DFT results

1. alpha-GaN, In(Ga)-Nᵢ pair, total magnetic moment 2 μB for q = +1 and 1 μB for q = 0, metastable configuration at q = 0: DD-r²SCAN + one-dimensional multiphonon theory with HSE06 coupling (remark: the pair isn't bound at some charges; such values missed their lab check badly, and real capture can be far faster) direct nonradiative multiphonon hole capture cross section at T = 300 K, initial charge state 0 3.7e-21 cm²
2. C in Fd3̄m, no. 227, Mg(C)-N(C) pair, charge +1, spin 1, about C3v symmetry, nucleus: C with 4 C at 1.52 to 1.55 Å, 2.32 Å from the atom with the most spin, mean of 6 alike: r²SCAN on HSE06 geometries site spin magnetisation (Voronoi-cell integration) 0.037 electrons
3. GeS₂ (amorphous), one Xe atom, solute at rest in its lowest-energy site in one amorphous cell, centred 3.11 Å from the nearest atom of the solute-free host, minimum solute–host separation r(Xe–Ge) = 3.43 Å: r²SCAN+rVV10 (remark: a learned potential made the glass) highest harmonic frequency of the guest (host atoms fixed) 70 cm-1, 2nd highest harmonic frequency of the guest (host atoms fixed) 50 cm-1, harmonic wavenumber ν̃ of the 3rd highest guest mode in a rigid glass matrix 40 cm-1
4. reconstructed a-InGaZnO₄ surface with OH, where F has displaced OH at 6.9 per square nanometre, recoil ejection of GaF from the surface, kick along the outward normal to the group GaF as a whole with ligands that it shared with its neighbours, which has 3 Ga-O, 1 Ga-F and 1 F-In bonds to the surface and whose Ga lies 1.70 Å below the highest atom, 1.16 nm² cell at 0 K: PBEsol on r²SCAN geometries (remark: not checked against measurements; a learned potential made the glass) E_removal (neutral GaF to infinite separation, unrelaxed) 9.05 eV
5. NH₃ adsorbed on Br-precovered Mo(321) with 6.3 Br atoms per nm², A = 1.11 nm²: rev-vdW-DF2 (remark: the layer rearranges into a higher form than its reference, and a lower one may exist) d(N_ads–Mo_surf), shortest 2.29 Å, nitrogen–hydrogen bond length in the adsorbate 1.03 Å
6. 2H-MoS2 in P63/mmc, F on S's site next to interstitial H, 2H polytype, at the measured lattice, charge -1, Cs symmetry, local vibrational mode: the 3rd highest of 4: RPBE mode frequency (harmonic) 804 cm-1
7. reaction SiH₃Cl* → SiH₃* + Cl* on Ni/Si-terminated NiSi(111) with 1.9 dmap (1-dimethylamino-2-propoxide) per nm² preadsorbed, 1.54 nm² cell, dmap: 1-dimethylamino-2-propoxide: harmonic transition-state theory on rev-vdW-DF2 (remark: this method missed its lab check on clean surfaces' barriers; the layer has a lower arrangement that the search missed; the barrier may be too low, as DFT didn't follow the whole path) log10 k_f(200 °C) in s⁻¹ 10.8, log10 k_f(300 °C) in s⁻¹ 11.1, log10 k_f(400 °C) in s⁻¹ 11.3, log10 of the backward rate constant in site⁻¹ s⁻¹ at 300 °C and unit coverages 2.1, log10 of the reactive sticking probability at 300 °C, assuming no blocking by the layer -0.2
8. α-cristobalite SiO2(101) with 4.9 single silanols per nm², band of the torsion of OH bonded to Si (one mode per cell) at the reacting site after the step B-O-H* + HfCl4 → B-O-HfCl3* + HCl (earlier: BCl3 binds at O-H and loses Cl as HCl, then H2O replaces the grafted group's Cl with OH, releasing HCl (twice)), 1.6 nm² cell: DFT (PBEsol) (remark: not checked against measurements; the product may have lower forms; rough, from few k-points) absolute IR intensity A per cell (E ∥ surface, both directions summed) 65 km/mol
9. ordered Hf₀.₅Zr₀.₅O₂ in Pc, no. 7, V(O)-V(Zr) pair, O site, 1 Hf + 2 Zr neighbours at a mean 2.11 Å, net moment 0 μB at charge -2 and 1 μB at charge -3: DD-r²SCAN (remark: the host also self-traps holes; such values missed their lab check) full width at half maximum of the emission band at 0 K for hole capture at charge -3 0.53 eV
10. gas-phase metathesis reaction Rh(C5HF6O2)(CO)₂ + AlH(CH₃)₂ ⟶ RhH(CO)₂ + Al(C5HF6O2)(CH₃)₂, hfac: hexafluoroacetylacetonate: transition-state theory with Eckart tunneling on r²SCAN-D4//ωB97X-D3(BJ) (remark: not checked against measurements; overstated, as the saddle lies below the reactants) log10 of the high-pressure-limit rate constant (cm³ molecule⁻¹ s⁻¹) at 100 °C -11.8, log10 of the high-pressure-limit rate constant (cm³ molecule⁻¹ s⁻¹) at 200 °C -12.5, log10 of the high-pressure-limit rate constant (cm³ molecule⁻¹ s⁻¹) at 300 °C -12.9, log10 of the high-pressure-limit rate constant (cm³ molecule⁻¹ s⁻¹) at 400 °C -13.2
11. β-Si₃N₄(0001) functionalized with NH₂ at 6.0/nm² and NH at 6.0/nm², band of the Mo-N stretch of N bonded to Mo and Si (mixed with the twist of NH2 bonded to two Si; Si-N stretch of N bonded to Mo and Si; one mode per cell) at the reacting site after the step N-H* + MoCl5 → N-MoCl4* + HCl, simulation cell of 1.5 nm²: rev-vdW-DF2 (remark: not checked against measurements; other bonds also changed, which the equation doesn't show; the product may have lower forms) IR intensity per cell with the field normal to the surface 180 km/mol
12. the gas-phase dissociative ionization e⁻ + Hf(OMe)3(SMe) → Hf(OMe)3 + SMe⁺ (rearranged) + 2 e⁻: PBE0-D3(BJ)//ωB97X-D3(BJ) (remark: not checked against measurements) reaction threshold energy from thermochemistry at 0 K 11.79 eV
13. initially bare ZrN(100), after adsorbing 4.8 H per nm², removal of one surface atom as NH3(g), 0.84 nm² cell: rev-vdW-DF2//r²SCAN+rVV10 (remark: not checked against measurements; a rebuilt layer, which a real surface needn't reach; an upper bound) ΔE_rem (minimum over sites found, any ligands supplied by the surface) 2.78 eV
14. first intermediate in the cleavage of the Ti–O bond of the TiO₂ cluster model Ti(OH)₃-OTi(OH)₃ by HF₂⁻ in water, 2 further explicit waters, etchant at 1 mol/L, a path on which the metal first binds the new group; at this point: with the bond whole and a new group other than water on the metal: ωB97M-V/SMD//B3LYP-D4 Wiberg index of the scissile Ti–O bond to the leaving group 0.91, intrinsic atomic orbital partial charge on the central titanium atom 1.53 e, IAO partial charge of the leaving oxygen atom -0.78 e, Wiberg bond index of the newly formed Ti–F bond 0.70
15. NiF₂(110), reaction Ni(NH3)* + NH3(g) → Ni(NH3)2* at a top Ni atom (originally bonded to 5 F), cell area 1.20 nm²: ωB97M-V//r²SCAN+rVV10 (remark: not checked against measurements) ligand-uptake reaction energy -0.15 eV
16. amorphous In-Ga-Zn-O (In:Ga:Zn = 3:1:1), Zn atom (bonded to 5 O; to 3 O without the defect; 2.44 Å from the defect) at interstitial H (charge -1; as a hydroxyl; nearest metals Zn at 2.4 Å, Zn at 2.7 Å, In at 2.7 Å, In at 2.9 Å and In at 2.9 Å): DFT (r2SCAN) (remark: not checked against measurements; a learned potential made the glass; metals trap two of the electrons, and in HSE06 such forms are almost never as stable as charge +1; includes a lasting rearrangement of the glass; without the cell's charged background, about 0.2 eV higher per unit of positive charge; with the core hole its sign may differ) Zn 1s BE shift (initial state only) vs. mean Zn BE of the defect-free film 0.57 eV, ΔE_B(Zn 1s, initial state) with respect to the same site in the defect-free cell -0.39 eV
17. clean (110) surface of InSb, reaction PH3(g) → PH2* + H* (dissociative adsorption; PH2 goes to the In atom and H to the Sb atom) at two bonded surface atoms (bare In and bare Sb), surface supercell of 1.80 nm²: transition-state theory on ωB97M-V//r²SCAN+rVV10 (remark: r2SCAN+rVV10 missed its lab check on barriers) log₁₀ of the rate of crossing the barrier from the gas, per free site, in s⁻¹, at p = 1 Torr and T = 300 °C -7.0, log₁₀ of the rate of crossing the barrier from the gas, per free site, in s⁻¹, at p = 1 Torr and T = 400 °C -5.6, log₁₀ of the rate of crossing the barrier from the gas, per free site, in s⁻¹, at p = 1 Torr and T = 500 °C -4.5, log10 k (s⁻¹) for barrier crossing from the adsorbed state, 300 °C -2.6, log10 k (s⁻¹) for barrier crossing from the adsorbed state, 400 °C -0.4, log10 k (s⁻¹) for barrier crossing from the adsorbed state, 500 °C 1.2
18. second transition state in the aqueous cleavage of the Ge-Ge bond of GeH2(OH)-GeH3 (a cluster model of germanium) by F⁻ with NH4⁺, 3 further explicit waters, etchant at 1 mol/L, its parts already together, associative path; at this point: Ge-Ge breaks: ωB97M-V/SMD//B3LYP-D4 Wiberg bond index (WBI) for the Ge-Ge bond to the departing group 0.17, intrinsic atomic orbital partial charge on the central germanium atom 1.19 e, IAO partial charge of the leaving germanium atom -0.35 e
19. P diffusion in Rh (bulk): DFT (PBEsol) (remark: the same calculation in r2SCAN missed its lab check) E_m of the substitutional P–Rh vacancy pair 0.80 eV, migration barrier of the P interstitial or interstitialcy 2.21 eV
20. bixbyite In2O3 in Ia-3, Hf on In's site next to a vacancy of In, charge -1, spin 1/2, on the In site with 6 O at a mean 2.18 Å and the In site with 6 O at a mean 2.19 Å, about C1 symmetry, nucleus: O with 4 In at 2.14 to 2.27 Å, 2.67 Å from the atom with the most spin: hybrid DFT (HSE06) (remark: this charge is never the stable one) p-orbital spin population in the atom's PAW sphere 0.036 electrons
21. unsupported 2-cation-layer slab model of the rutile (P42/mnm) SnO₂ (110) surface, uncovered surfaces: HSE06 on r²SCAN+rVV10 geometries (remark: not checked against measurements; the k-mesh can miss a band edge) ionization energy averaged over both surfaces 8.93 eV, electron affinity averaged over both surfaces 6.20 eV, calculated VBM–CBM gap (counting any surface states) 2.73 eV
22. ferroelectric LiTaO3 in R3c, Ag on Li's site: r²SCAN with HSE06 band edges (remark: a further charge may be stable) maximum stable charge state 4 e, lowest stable charge state 0.00 e
23. O diffusion along the coincidence interface of Ru(0001) with TiN(001), domain-matched at 16:11 surface unit cells, 4.3° twist, TiN carrying strains of 3.1% and -0.2%: DFT (PBEsol) (remark: the same calculation in r2SCAN missed its lab check; an idealized interface) ΔE for moving the solute from its most stable bulk Ru site to the segregation site (negative = downhill) -2.26 eV
24. amorphous indium zinc oxide with an atomic In:Zn ratio of 5:1, O atom (of a hydroxyl; neighbours In at 2.24 Å (which has 6 O), In at 2.37 Å (6 O), In at 2.46 Å (6 O); H at 0.971 Å; 0.97 Å from the defect) at interstitial H (charge +1; as a hydroxyl; nearest metals In at 2.7 Å, Zn at 2.7 Å, In at 2.8 Å, In at 2.9 Å and In at 3.2 Å), 1 eV line broadening, absolute energy scale set by the measured peak of ZnO: r²SCAN with a full core hole (remark: not checked against measurements; a learned potential made the glass; includes a lasting rearrangement of the glass) O K-edge absorption cross section at the 1st of 2 peaks 1.54 Mb, O K-edge absorption cross section at the 2nd of 2 peaks 0.92 Mb